Calculated properties

Calculations on Na2CeN2 [P-3m1] with HSE06 yield a calculated band gap of 2.82 eV.